Computed values

In₂O₃ in non-crystalline form, reaction In-O + HBr → In-Br + H-O of one molecule with one In-O bond, for one 2.23 Å In–O linkage taken as typical, its attacked In having 6 bonds to O and its outgoing O bridging 4 In at 101°, 103° and 114° to the linkage
functional: rev-vdW-DF2 on r2SCAN+rVV10 geometries
remark: the same calculation in r2SCAN+rVV10 missed its lab check on reaction energies; a learned potential made the glass; other bonds change too; the search is unsure in glasses with a metal; the molecule falls apart with no barrier; the attacked bond doesn't fully break; the gap nearly closes, so one determinant may be unreliable
ΔE_rxn (vs. free molecule + empty glass, negative = favourable): 1.95 eV

H loss from Si₃H₈* to form SiH₃SiH₂SiH₂* and H* on the Si-terminated (112) facet of tetragonal-phase WSi₂ already carrying 14.5 Si adatoms per nm², surface cell area 1.24 nm²
functional: rev-vdW-DF2
remark: not checked against measurements; the surface itself rearranges; the layer rearranges into a lower form than its reference; an adsorbed state may be short-lived; the search may have missed a lower arrangement of the layer
surface reaction energy ΔE, each adsorbate in its own cell: -1.18 eV

dissociation of adsorbed SiClI₃ into SiI₃* and Cl* on Si-terminated Mo₅Si₃(110)
functional: rev-vdW-DF2
remark: not checked against measurements
surface reaction energy ΔE, each adsorbate in its own cell: -0.33 eV

reaction Al(CH3CH(CH2)CH3)2* + Ni(tmeda)Cl2* → Al(CH3CH(CH2)CH3)2Cl* + Ni(tmeda)Cl* on Al-terminated Ni2Al3(10-11), tmeda: tetramethylethylenediamine
functional: rev-vdW-DF2
remark: this method puts whole depositions too far uphill
surface reaction energy ΔE, each adsorbate in its own cell: -0.43 eV

amorphous InGaZnO₄ with a surface OH density of 6.9 nm⁻², reaction O-H* + ZrCl4 → O-ZrCl3* + HCl (first ligand exchange), 1.16 nm² supercell
functional: HSE06-D3(BJ)//r2SCAN+rVV10
remark: not checked against measurements; one patch of a glass that a learned potential made
overall reaction energy at the most favourable site found (isolated reactants → isolated products): -1.54 eV

(101) face of α-cristobalite (SiO₂) bearing 4.9 single silanols (≡Si–OH) per square nanometre, reaction O-AlMeCl* + H → O-AlCl(CH2)* + H2 (hydrogen abstraction by a radical; following O-H* + AlMe2Cl → O-AlMeCl* + CH4; the grafted Al is bonded to one O and one OH of the surface), 1.63 nm² supercell
functional: rev-vdW-DF2//r2SCAN+rVV10
remark: not checked against measurements
ΔE from infinitely separated reactants to infinitely separated products: -0.19 eV
energy of reaction with all products still adsorbed, relative to the isolated reactants: -0.26 eV
energy required to desorb the gaseous product: 0.07 eV

reaction Si2H6* → 2 SiH3* on Ni/Si-terminated NiSi(111) precovered with 1.9 (Cp) per nm², surface cell area 1.54 nm²
functional: rev-vdW-DF2
remark: not checked against measurements
surface reaction energy ΔE, each adsorbate in its own cell: -1.43 eV

the reaction CHNH2* → NH2* + CH* on Al-terminated NiAl(100)
functional: RPBE//rev-vdW-DF2
remark: not checked against measurements
surface reaction energy ΔE, each adsorbate in its own cell: -1.44 eV